First-principles data

crystal; space group; system; theory; surface formation energy of the most stable termination of the (001) facet at the upper limit of the boron chemical potential [J/m²]
B6Hf2Nb; P6/mmm, hexagonal; face: (0 0 1), rich: B; r²SCAN; 3.09
Ta3B2; P4/mbm; face: (0 0 1), rich: B; r²SCAN; 3.30